[DFT (PBEsol)] Sr3Pd2Al9 [Immm], Sn substituting for Al (4-fold site), 3.7% Sn (remark: doubtful: the cells may differ in a second way, such as a distortion that only some of them made, so their differences needn't come from the stated change): density of states within about 0.4 eV of the Fermi level = 0.398 states/eV per atom
[HSE06+D3] Sn2PtS6 [C2/m]: mean spacing of the layers = 5.872 Å
[r2SCAN meta-GGA] Ti3Ni2 [P4/mmm], (110) surface, 8.4 Å film: mean distance to the nearest neighbour = 2.462 Å, distance between the film's outermost nuclei = 6.996 Å, shortest distance between two atoms = 2.370 Å
[HSE06 hybrid DFT] Gd₂B₃C₂ [#65]: calculated band gap = 0.0 eV
[PBEsol+D3(BJ)] GaAl2As3 [Pmn21], (010) surface, 12.1 Å film (remark: doubtful: it includes the strain energy of another functional's geometry): surface energy = 1.1 J/m2
[WC] YPdZn [P-62m], (10-10) surface, 12.5 Å film: density of states within about 0.2 eV of the Fermi level = 0.737 states/eV per atom
[HSE06 hybrid DFT] RhRu6 [C2/m]: calculated band gap = 0.0 eV
[r2SCAN meta-GGA] Hf₃Zr₃CoSb₂ [#189], V_Zr⁰, 27-atom cell, μ_i = μ_i(pure element): defect formation energy = 3.0 eV
[r2SCAN meta-GGA] YSc₂AlN₄ [#12], Y_Al⁰, 32-atom simulation cell: mean outward shift of the defect site's first shell of neighbours = 0.135 Å, largest shift of a host atom = 0.156 Å
[HSE06 hybrid DFT] δ-WN [P-6m2], Bi substituting for W, 1 in 18: density of states within about 0.4 eV of the Fermi level = 0.287 states/eV per atom
[HSE06 hybrid DFT] MgMoO₄ [#63], Cuᵢ⁰, 36-atom simulation cell: largest shift of a host atom = 0.163 Å
[HSE06 hybrid DFT] NbTi₃O₈ [#8], F_O (site 3 of 8), sublattice concentration 1/24: density of states within about 0.4 eV of the Fermi level = 0.301 states/eV per atom
[PET-OMat-S (machine-learned potential)] Pd₆Ag₂Cu₃ [#166]: shear modulus (Hill average) = 50.19 GPa, Young's modulus (Hill average) = 134.5 GPa, elastic constant C11 = 221.7 GPa, elastic constant C12 = 101.5 GPa, elastic constant C13 = 93.98 GPa, elastic constant C33 = 237.1 GPa
[r²SCAN+D3(BJ)] Ta₂Sn₃Se₁₀ [#2], Se_Sn⁰ (site 2 of 2), 30-atom simulation cell: density of states within about 0.4 eV of the Fermi level = 0.227 states/eV per atom
[SevenNet-l3i5 (machine-learned potential)] Zr₂VCo₃ [#194]: bulk modulus = 164 GPa
[HSE06 hybrid DFT] HfSHBr, Nb_Hf in a sheet, sublattice concentration 1/9: calculated widest gap near the Fermi level = 1.212 eV, calculated gap between filled and empty levels = 1.188 eV, net spin moment of the cell = 1 μB, largest spin moment on one atom = 0.718 μB